Within r²SCAN, cubic As1 Nb1 Os1 [F-43m, No. 216] is found to have a density of 11.10 g/cm³, an energy above competing phases of 110 meV/atom and a cohesive energy of 6.23 eV/atom.